CdSnZn2Te4 (C2/m) was studied in PBEsol, where its volume equals 25.6 Å^3/atom.
Within r²SCAN, cubic In3Sn (Pm-3m) is found to have a volume of 26.6 Å^3/atom.
Cs5CuBi2 (R-3m) was studied in r²SCAN, where its volume equals 46.9 Å^3/atom.
monoclinic ordered Zn0.5Cd0.5O2 (P21/c) was studied in WC, where its volume equals 11.0 Å^3/atom.
Within PET-OMat-S (machine-learned potential), orthorhombic Co3Cu5 (Fmmm) is found to have a volume of 11.5 Å^3/atom.
orthorhombic Eu2GeAs2 (Cmc21) was studied in MACE-MPA-0 (machine-learned potential), where its volume equals 25.9 Å^3/atom.
Within PBEsol, tetragonal VGa3 (I4/mmm) is found to have a volume of 14.2 Å^3/atom.
tetragonal Zr2Rh2Ag (P4/mbm) was studied in r2SCAN+SOC, where its volume equals 18.1 Å^3/atom.
tetragonal DyCu2Si2 (I4/mmm) was studied in r²SCAN, where its volume equals 15.7 Å^3/atom.
hexagonal Mg3Y3PdCu2 (P-62m) was studied in SevenNet-0 (machine-learned potential), where its volume equals 21.5 Å^3/atom.
cubic TiNbMoCo (F-43m) was studied in MACE-MPA-0 (machine-learned potential), where its volume equals 15.1 Å^3/atom.
Within PET-OMat-S (machine-learned potential), orthorhombic ordered In2BiSe0.25S0.75 (C222) is found to have a volume of 27.8 Å^3/atom.
Within HSE06, tetragonal Rb2TeCl2Br4 (I4/m) is found to have a volume of 35.4 Å^3/atom.
Within PET-OMat-S (machine-learned potential), tetragonal YPd2Sn2 (P4/nmm) is found to have a volume of 22.0 Å^3/atom.
rhombohedral Nb3WS8 (R-3m) was studied in r2SCAN+D3(BJ), where its volume equals 19.2 Å^3/atom.
Within HSE06, tetragonal AgCuAsO4 (I-4) (remark: doubtful: it relaxed to a cell whose proportions differ from the given one's by over 8%) is found to have a volume of 14.5 Å^3/atom.